Relaxed structures from a DFT study of Ga on Al's site near the interface of amorphous Al2O3 on amorphous InGa3Zn2O8

They can include metastable forms and reference structures, such as a clean host or a free molecule. Learned potentials proposed many of the starting structures, and made any amorphous part.

A periodic cell (Al51Ga31In10O158Zn20), relaxed in HSE06:
270
Lattice="11 0 0 0 11 0 0 0 25.3497" pbc="T T T"
Ga 8.362 3.947 0.234
O 7.855 9.376 0.225
O 0.263 9.904 0.279
In 2.517 3.901 0.421
Zn 7.527 0.314 0.707
Zn 3.572 0.683 0.67
O 5.595 7.205 0.714
Ga 9.571 9.087 0.929
Ga 5.529 5.245 0.958
Ga 3.433 7.344 0.98
O 3.674 5.474 1.121
O 5.773 3.184 1.204
O 8.946 5.495 1.157
In 10.973 6.194 1.236
O 1.504 7.721 1.172
O 8.969 2.861 1.606
O 0.327 0.993 1.74
O 2.957 2.301 1.677
Zn 10.918 2.88 1.665
O 3.269 10.124 1.744
Zn 1.425 9.696 1.888
O 8.968 10.543 2.148
O 6.272 0.355 2.199
O 0.742 4.483 2.337
O 9.867 7.802 2.327
Ga 6.035 2.099 2.62
O 5.977 5.522 2.788
Zn 8.298 6.418 2.78
O 3.917 7.823 2.754
Ga 10.276 0.386 3.14
O 7.238 8.006 3.101
Zn 8.672 3.673 3.288
Ga 5.601 7.3 3.32
Ga 2.819 2.022 3.461
Ga 3.837 9.881 3.455
In 7.277 10.011 3.478
O 0.365 9.844 3.593
O 7.27 2.446 3.946
O 4.644 2.547 3.862
Zn 4.768 4.583 3.914
O 0.938 6.735 3.885
Ga 10.701 8.086 3.963
O 2.859 0.361 4.14
Ga 1.253 4.825 4.076
O 9.994 1.839 4.288
O 8.679 5.24 4.314
Zn 2.792 7.141 4.296
O 5.407 9.751 4.385
O 1.751 2.962 4.576
O 3.092 5.215 4.664
O 2.944 8.921 5.017
O 8.615 10.674 4.956
O 5.123 7.218 5.146
Zn 1.589 10.342 5.12
Ga 8.295 1.517 5.218
Ga 5.472 2.457 5.566
O 5.895 4.262 5.625
O 10.021 8.024 5.635
O 0.513 4.703 5.817
Zn 10.689 2.916 5.872
Ga 4.599 8.848 5.964
O 6.631 1.154 6.116
In 7.796 4.979 6.219
Zn 4.794 5.866 6.42
O 8.744 2.852 6.506
In 2.429 3.868 6.517
Zn 10.739 6.341 6.59
O 4.037 2.447 6.737
In 9.109 9.575 6.712
O 0.573 10.3 6.705
O 4.531 10.437 6.984
O 7.089 9.177 7.233
Ga 6.298 10.816 7.383
O 0.952 2.481 7.452
O 9.182 5.72 7.473
O 1.32 7.069 7.478
O 3.612 5.092 7.735
O 6.301 6.014 7.655
Zn 1.488 0.607 7.775
O 4.215 8.044 7.777
Ga 0.851 8.759 7.788
O 8.859 0.26 8.098
Ga 4.435 1.925 8.446
In 8.04 2.216 8.496
O 10.109 8.845 8.476
O 6.118 1.17 8.697
Zn 2.864 6.7 8.703
Ga 3.858 9.781 8.66
In 6.172 7.826 8.777
O 3.146 0.734 8.878
Ga 5.446 4.834 8.948
O 2.037 9.522 8.917
O 7.121 3.993 9.058
Ga 0.37 2.748 9.224
Zn 8.78 5.13 9.245
O 9.65 3.223 9.541
O 4.483 3.303 9.65
O 5.478 9.706 9.62
O 0.259 0.88 9.705
Ga 9.594 10.954 9.804
O 1.603 3.962 9.854
Ga 9.492 7.917 9.927
O 4.86 6.299 9.966
O 7.775 7.319 9.973
Zn 1.935 0.051 10.365
O 10.058 6.244 10.378
Zn 6.293 0.25 10.563
O 8.217 1.026 10.572
O 2.105 6.914 10.637
Ga 3.08 3.353 10.832
O 9.787 9.484 10.993
In 0.726 5.409 11.199
O 2.99 9.8 11.34
O 2.448 1.752 11.514
In 9.162 2.608 11.685
Zn 7.839 6.318 11.746
Ga 4.439 6.366 11.767
Ga 2.203 8.283 11.9
O 3.571 4.664 12.045
O 5.329 1.024 12.071
O 10.984 3.559 12.058
O 8.19 4.455 12.137
O 6.077 6.918 12.412
Zn 3.693 0.146 12.536
O 10.308 1.077 12.818
Ga 1.088 1.537 12.803
Ga 9.861 9.107 12.849
O 3.499 7.467 12.982
O 8.503 7.851 12.966
O 0.635 8.331 12.991
O 0.67 5.654 13.301
Ga 6.202 1.86 13.415
O 1.99 0.062 13.517
Ga 6.745 8.248 13.541
O 8.044 2.106 13.615
O 6.006 3.666 13.691
Al 0.149 4.066 13.818
Zn 4.131 4.139 13.779
Al 7.837 4.091 13.829
O 6.574 10.04 13.788
O 1.375 2.809 14.04
Al 0.728 7.072 14.279
O 9.729 10.034 14.432
Ga 9.46 0.953 14.576
O 9.547 4.024 14.584
O 7.516 5.611 14.788
Al 3.762 7.505 14.823
O 4.223 5.713 15.022
O 5.538 1.365 15.123
O 5.789 7.62 15.093
O 3.407 9.305 15.096
Al 2.048 10.481 15.152
O 2.115 6.816 15.278
O 10.355 7.299 15.322
Al 6.498 10.847 15.322
O 3.328 3.442 15.517
Al 5.899 5.799 15.621
Al 8.794 6.51 15.719
Al 1.509 2.523 15.817
O 8.091 0.382 15.908
O 10.579 1.916 15.873
O 0.854 4.3 15.899
Al 2.559 5.14 15.865
Al 9.987 9.01 15.934
O 2.334 0.968 16.044
O 0.716 9.665 16.032
O 8.305 8.232 16.08
Al 4.835 2.71 16.168
Al 9.886 3.584 16.369
O 5.871 4.137 16.48
O 5.775 9.808 16.52
Al 6.636 8.225 16.729
Al 4.112 9.357 16.74
O 8.182 2.883 16.942
O 9.071 5.199 16.907
O 4.108 7.646 17.016
O 6.761 6.388 17.159
Al 7.407 4.435 17.331
Al 8.057 1.225 17.47
O 2.659 5.309 17.61
O 2.956 10.21 17.631
O 4.402 1.952 17.658
O 1.638 2.578 17.77
Al 1.207 9.638 17.764
Al 2.771 1.039 17.906
O 10.283 9.139 18.097
O 10.425 3.493 18.192
Al 2.942 6.979 18.151
O 1.492 7.976 18.234
O 6.634 0.621 18.328
Al 1.273 4.348 18.331
O 9.46 0.836 18.474
Al 0.023 1.821 18.524
O 6.941 8.549 18.454
O 0.99 0.227 18.576
O 0.221 5.754 18.59
Al 9.564 5.084 18.942
Al 7.358 6.846 18.907
Al 10.847 7.46 18.945
O 7.643 4.808 19.04
O 9.099 6.893 19.061
Al 5.228 1.543 19.199
Al 9.552 10.268 19.332
Al 6.468 10.061 19.38
O 4.802 9.361 19.626
O 3.491 0.945 19.656
O 3.55 6.794 19.779
O 6.062 2.871 20.133
O 1.95 4.259 20.07
O 6.068 6.494 20.073
O 0.564 1.909 20.241
O 8.057 10.094 20.213
Al 1.074 0.164 20.469
Ga 6.218 4.701 20.538
O 5.793 0.45 20.617
Al 4.984 7.853 20.628
O 2.194 9.762 20.593
O 9.866 4.736 20.673
O 0.268 7.528 20.668
Al 3.876 10.487 20.665
Al 2.998 5.507 20.826
O 10.528 10.338 20.763
Al 1.377 3.045 21.246
O 4.39 4.598 21.43
Al 6.661 1.791 21.5
Al 0.112 5.863 21.521
Al 1.806 8.171 21.531
O 6.319 8.633 21.596
O 1.861 6.269 21.924
O 3.669 8.207 21.878
Al 7.691 9.595 21.877
O 8.335 2.365 21.98
O 7.303 4.907 22.088
Al 8.979 4.234 22.157
O 1.079 0.412 22.267
O 2.743 2.448 22.265
O 0.463 3.978 22.394
O 3.993 10.943 22.477
Al 10.703 10.192 22.582
Al 4.193 3.373 22.677
O 9.172 9.075 22.711
O 7.183 0.133 22.826
O 5.694 2.453 22.846
O 9.867 6.055 22.772
Al 2.549 0.818 23.038
O 0.89 8.843 23.034
O 5.087 6.421 23.427
Al 8.528 1.391 23.47
Al 6.652 5.79 23.472
Al 9.32 7.495 23.547
Al 4.287 7.934 23.477
Al 5.453 10.823 23.512
O 10.019 0.49 23.873
O 9.319 3.778 23.958
O 7.654 7.136 24.049
Al 0.085 3.969 24.074
O 5.457 9.165 24.136
O 4.097 3.476 24.432
O 2.956 8.041 24.631
O 2.137 0.548 24.691
Al 5.754 2.59 24.776
Al 1.119 8.404 24.777
O 5.162 0.863 24.904
O 7.57 1.914 24.87
O 6.689 4.607 24.854
O 0.966 5.154 25.012
O 10.334 7.717 24.987
O 0.558 2.597 25.076
Al 6.639 8.212 25.063
Al 0.43 0.756 25.224

A periodic cell (Al51Ga31In10O158Zn20, charge -1, net moment 1 μB), relaxed in HSE06:
270
Lattice="11 0 0 0 11 0 0 0 25.3497" pbc="T T T"
Ga 8.366 3.954 0.224
O 7.861 9.379 0.209
O 0.27 9.903 0.264
In 2.511 3.903 0.424
Zn 7.551 0.325 0.712
Zn 3.575 0.686 0.675
O 5.586 7.196 0.678
Ga 9.574 9.09 0.921
Ga 5.526 5.241 0.956
Ga 3.437 7.346 0.977
O 3.672 5.475 1.112
O 8.949 5.506 1.131
O 5.765 3.189 1.195
In 10.98 6.196 1.243
O 1.508 7.723 1.165
O 8.975 2.866 1.585
O 0.327 0.986 1.733
O 2.957 2.301 1.672
Zn 10.922 2.873 1.664
O 3.272 10.114 1.73
Zn 1.423 9.706 1.886
O 8.972 10.552 2.125
O 6.271 0.36 2.184
O 0.758 4.476 2.319
O 9.867 7.809 2.318
Ga 6.032 2.104 2.615
O 3.926 7.821 2.747
O 5.978 5.528 2.779
Zn 8.296 6.421 2.76
Ga 10.27 0.387 3.145
O 7.233 8.016 3.06
Zn 8.703 3.661 3.288
Ga 5.607 7.302 3.329
Ga 3.839 9.878 3.445
Ga 2.819 2.026 3.46
In 7.278 10.019 3.47
O 0.366 9.845 3.588
O 4.643 2.549 3.856
O 7.276 2.457 3.923
Zn 4.77 4.588 3.913
O 0.935 6.734 3.85
Ga 10.699 8.086 3.958
O 2.859 0.357 4.123
Ga 1.256 4.823 4.067
O 9.99 1.871 4.258
O 8.689 5.251 4.287
Zn 2.786 7.142 4.283
O 5.41 9.746 4.374
O 1.75 2.966 4.57
O 3.091 5.225 4.652
O 8.643 10.689 4.92
O 2.95 8.917 5.006
O 5.143 7.218 5.148
Zn 1.595 10.341 5.119
Ga 8.292 1.529 5.203
Ga 5.46 2.461 5.569
O 5.893 4.265 5.614
O 10.025 8.027 5.632
O 0.51 4.718 5.804
Zn 10.685 2.925 5.869
Ga 4.606 8.849 5.96
O 6.626 1.148 6.085
In 7.806 4.991 6.193
Zn 4.808 5.863 6.422
O 8.731 2.873 6.485
In 2.423 3.882 6.525
Zn 10.742 6.348 6.593
O 4.025 2.446 6.737
In 9.113 9.588 6.698
O 0.594 10.302 6.713
O 4.531 10.441 6.979
O 7.088 9.178 7.216
O 0.941 2.497 7.446
Ga 6.303 10.824 7.369
O 9.179 5.735 7.47
O 1.311 7.074 7.501
O 3.624 5.098 7.739
O 6.316 6.007 7.657
Zn 1.497 0.635 7.758
O 4.223 8.045 7.763
Ga 0.855 8.77 7.809
O 8.851 0.274 8.075
Ga 4.429 1.925 8.448
In 8.032 2.231 8.476
O 10.108 8.884 8.496
O 6.115 1.171 8.687
Zn 2.88 6.715 8.694
Ga 3.862 9.781 8.655
In 6.183 7.829 8.767
O 3.14 0.732 8.885
Ga 5.451 4.836 8.954
O 2.053 9.493 8.951
O 7.12 3.997 9.114
Ga 0.364 2.752 9.224
Zn 8.777 5.136 9.236
O 9.641 3.226 9.53
O 5.471 9.697 9.627
O 0.257 0.883 9.708
O 4.486 3.3 9.657
O 1.613 3.966 9.84
Ga 9.596 10.936 9.776
Ga 9.494 7.925 9.934
O 4.862 6.309 9.963
O 7.776 7.325 9.985
Zn 1.92 0.045 10.364
O 10.063 6.249 10.375
Zn 6.295 0.241 10.555
O 8.214 0.999 10.57
O 2.142 6.925 10.658
Ga 3.082 3.36 10.831
O 9.795 9.482 11.012
In 0.747 5.428 11.16
O 2.975 9.825 11.377
O 2.452 1.773 11.55
In 9.132 2.589 11.652
Zn 7.837 6.31 11.742
Ga 4.427 6.38 11.757
Ga 2.207 8.298 11.92
O 10.977 3.541 11.982
O 3.561 4.676 12.049
O 5.336 1.029 12.072
O 8.221 4.456 12.168
O 6.073 6.907 12.419
Zn 3.681 0.187 12.537
Ga 1.089 1.569 12.832
O 10.307 1.115 12.855
Ga 9.859 9.096 12.856
O 3.503 7.473 12.999
O 8.505 7.835 12.987
O 0.641 8.328 13.016
O 0.626 5.646 13.286
Ga 6.2 1.863 13.416
O 1.984 0.1 13.547
Ga 6.744 8.241 13.539
O 8.04 2.114 13.637
O 6.005 3.67 13.699
Al 0.061 4.055 13.686
Al 7.837 4.08 13.845
Zn 4.134 4.151 13.775
O 6.58 10.033 13.793
O 1.301 2.874 14.085
Al 0.723 7.052 14.281
O 9.731 10.03 14.439
Ga 9.461 0.953 14.591
O 9.565 4.03 14.607
O 7.521 5.599 14.804
Al 3.759 7.5 14.832
O 4.231 5.711 15.037
O 5.537 1.361 15.127
O 5.795 7.616 15.099
O 3.393 9.301 15.104
Al 2.041 10.486 15.166
O 2.112 6.782 15.274
O 10.36 7.289 15.336
Al 6.501 10.846 15.322
O 3.328 3.436 15.51
Al 5.905 5.795 15.629
Al 8.799 6.502 15.728
O 8.092 0.376 15.917
O 10.575 1.91 15.905
Al 1.48 2.523 15.854
Al 2.589 5.129 15.898
Al 9.988 9.003 15.936
O 0.712 9.665 16.046
O 2.326 0.974 16.055
O 0.895 4.286 16.141
O 8.308 8.224 16.091
Al 4.832 2.704 16.169
Al 9.893 3.578 16.398
O 5.868 4.131 16.488
O 5.775 9.807 16.519
Al 6.635 8.222 16.731
Al 4.111 9.363 16.741
O 8.175 2.876 16.945
O 9.066 5.191 16.918
O 4.112 7.654 17.017
O 6.758 6.384 17.167
Al 7.404 4.427 17.339
Al 8.058 1.218 17.479
O 2.72 5.318 17.637
O 2.951 10.209 17.634
O 4.4 1.946 17.661
O 1.635 2.537 17.817
Al 1.204 9.63 17.777
Al 2.768 1.035 17.921
O 10.283 9.125 18.107
O 10.398 3.473 18.223
Al 1.253 4.355 18.227
Al 2.958 6.988 18.164
O 1.498 7.969 18.238
O 6.632 0.612 18.331
O 9.456 0.825 18.486
O 6.941 8.546 18.456
O 0.977 0.206 18.601
Al 0.02 1.814 18.554
O 0.209 5.753 18.567
Al 7.357 6.843 18.913
Al 10.847 7.449 18.947
O 7.638 4.8 19.047
Al 9.565 5.075 18.951
O 9.095 6.886 19.078
Al 5.227 1.532 19.201
Al 9.556 10.257 19.34
Al 6.469 10.054 19.389
O 4.802 9.355 19.628
O 3.496 0.931 19.662
O 3.553 6.809 19.796
O 1.925 4.269 20.039
O 6.064 2.862 20.127
O 6.065 6.49 20.075
O 8.059 10.088 20.217
O 0.551 1.891 20.27
Al 1.067 0.149 20.486
Ga 6.21 4.694 20.534
O 5.798 0.443 20.619
Al 4.985 7.849 20.638
O 2.19 9.75 20.591
O 9.867 4.729 20.679
O 0.275 7.509 20.668
Al 3.871 10.47 20.672
Al 2.987 5.494 20.801
O 10.523 10.322 20.777
Al 1.379 3.059 21.223
O 4.38 4.583 21.405
Al 6.659 1.787 21.498
Al 0.124 5.846 21.529
Al 1.81 8.16 21.532
O 6.327 8.63 21.588
O 1.877 6.266 21.924
O 3.673 8.231 21.882
Al 7.694 9.594 21.881
O 8.331 2.361 21.974
O 7.298 4.904 22.083
O 2.738 2.445 22.248
Al 8.97 4.23 22.154
O 1.084 0.386 22.281
O 0.485 3.992 22.39
O 3.994 10.948 22.476
Al 10.702 10.179 22.594
Al 4.186 3.372 22.668
O 9.171 9.069 22.717
O 7.183 0.133 22.825
O 5.69 2.457 22.836
O 9.87 6.05 22.773
Al 2.551 0.823 23.038
O 0.888 8.825 23.032
O 5.083 6.416 23.382
Al 8.528 1.392 23.467
Al 6.648 5.79 23.465
Al 9.322 7.487 23.55
Al 4.29 7.931 23.476
Al 5.453 10.826 23.513
O 10.015 0.487 23.87
O 9.322 3.769 23.943
O 7.652 7.134 24.041
Al 0.088 3.973 24.067
O 5.461 9.165 24.128
O 4.09 3.48 24.421
O 2.958 8.036 24.624
O 2.143 0.557 24.691
Al 5.749 2.595 24.77
O 6.687 4.605 24.841
Al 1.122 8.398 24.776
O 5.155 0.87 24.895
O 7.565 1.916 24.861
O 0.964 5.159 25.005
O 10.336 7.716 24.985
O 0.557 2.597 25.066
Al 6.645 8.215 25.059
Al 0.434 0.757 25.221
